Computed values

Crystal; Space group; Method; Result
Ni2PdF6; P42/mnm; r2SCAN+U; "largest spin magnetic moment in an atom-centered sphere 1.74 μB; avg. spin splitting (VBM − 1 eV to VBM) 0.049 eV; mean spin-splitting energy over the first 1 eV of the unoccupied bands 0.069 eV; min E(other magnetic orders) − min E(altermagnetic orders) 4.3 meV per magnetic atom"
tetragonal Ga₅PtSc; P4/mmm, no. 123; r²SCAN; "G-modulus 36.6 GPa; Young's modulus 97.9 GPa; lateral contraction ratio ν 0.34; mass density 8.09 g/cc; K 99.5 GPa; universal anisotropic index 0.52"
tetragonal SnRh₆Mo; P4/mmm, no. 123; r²SCAN; electronic density of states N(EF) with SO coupling 0.55 per eV per atom
monoclinic C₂H₆Zn; P2₁/c, no. 14; r2SCAN+rVV10; "hole effective mass at 5° from the a axis 1.5 m0; hole effective mass along [010] 1.8 m0; hole effective mass at 5 degrees from the direction perpendicular to the ab plane 4.7 m0"
orthorhombic AgCaSb; Pnma, no. 62; r²SCAN; "principal EFG component Vzz at the Ca site 0.64 ×10²¹ V/m²; asymmetry parameter of the electric field gradient at Ca 0.04; magnitude of the Ca quadrupole coupling constant 0.629 MHz; highest Ca NQR frequency 0.135 MHz; principal EFG component Vzz at the Ag site -1.88 ×10²¹ V/m²; asymmetry parameter of the electric field gradient at Ag 0.48"
monoclinic NiCu₂SiO₅; C2/m, no. 12; r2SCAN+U; "first-order pressure coefficient of the electronic gap 0.7 meV/GPa; calculated volume deformation potential of the band gap aV -0.09 eV; calculated volume deformation potential of the minimum direct band gap -0.23 eV; d ln M/d ln V 0.06; K 123 GPa"
C6H4N3Cl; P-1; r2SCAN+rVV10; "ratio of bulk to shear moduli (K/G) 1.71; longitudinal sound velocity vL 3.95 km s⁻¹; transverse acoustic velocity 2.26 km s⁻¹; average sound velocity 2.51 km s⁻¹; Debye temp. 345 K; glass limit of κ_lat 1.0 W/(m·K)"
tetragonal PtPdFe₂; P4/mmm, no. 123; r²SCAN; magnetic moment per atom 1.78 μB per atom
tetragonal PdRbAsS₄; I4/mcm, no. 140; r2SCAN+rVV10; "electron effective mass in the ab plane 1.0 m0; me*[001] 0.44 m0"
tetragonal Al₃Ga₂ZnTa₂; P-4m2, no. 115; r²SCAN; "mean net atomic charge of Ta from Bader analysis -0.28 e; mean net atomic charge of Zn from Bader analysis -0.33 e; mean net atomic charge of Ga from Bader analysis -0.72 e; mean net atomic charge of Al from Bader analysis 0.78 e"
monoclinic CdKBr₂Cl; P2₁/m, no. 11; HSE; calculated Eg 4.25 eV
ZrPd8Al2; Immm; r²SCAN; enthalpy of formation -0.72 eV per atom
orthorhombic TaRbB₂O₆; Pmn2₁, no. 31; HSE; "calculated direct band gap 5.46 eV; calculated electronic band gap Eg with SOC included 5.12 eV; calculated spin-orbit-corrected direct band-gap energy 5.40 eV"
Y6PtSe5; C2/m; r²SCAN; elastic modulus c46 14.8 GPa
Y6Sn2SbSe3; C2/m; r2SCAN+rVV10; "interband part of Im ε(ω) at a photon energy of 3 eV 9.1; interband part of Im ε(ω) at a photon energy of 5 eV 8.0"
BiNiIO6; P-31c; r2SCAN shifted to the HSE06 gap; "n(0) 2.17; ε∞ 4.72; refractive index at 589 nm 2.26; long-wavelength birefringence 0.037; 589 nm birefringence 0.047; Abbe no. 16"
tetragonal AlTiRu₂; P4/mmm, no. 123; r²SCAN; average volume per atom 13.8 Å³ per atom
monoclinic AlNa₃B₄O₉; P2₁/m, no. 11; r²SCAN; "electron density-of-states effective mass 0.57 m0; Nc at 300 K 1.1e+19 per cm³; gap to the next-higher conduction band 1.23 eV; mh* 6.2 m0; effective hole mass for density of states calculations 9.9 m0; Nv at 300 K 7.8e+20 per cm³"
SrPd2InSi; P4/nmm; r²SCAN; Fermi-level density of states 0.55 per eV per atom
orthorhombic NiCa₅; Pnma, no. 62; r²SCAN; "number of electrons in occupied 3d states per Ni atom 9.2; EF-referenced center of mass of the occupied Ni 3d partial DOS -1.41 eV"
tetragonal Pr₅B₂C₅; P4/ncc, no. 130; r²SCAN; "mean net atomic charge of Pr from Bader analysis 1.66 e; mean net atomic charge of B from Bader analysis 1.53 e; mean net atomic charge of C from Bader analysis -2.27 e"
monoclinic GaCo₂Fe₈; C2/m, no. 12; r²SCAN; "Co atomic magnetic moment μ(Co) 2.00 μB; Ga atomic magnetic moment μ(Ga) -0.12 μB"
Ni4B3; Pnma; r²SCAN; "elastic modulus c44 143 GPa; elastic modulus c55 108 GPa; elastic modulus c66 153 GPa"
rhombohedral RhPtO₂; R-3m, no. 166; r²SCAN; "position of the reflectivity dip 450 nm; R at the reflectance dip 37 %"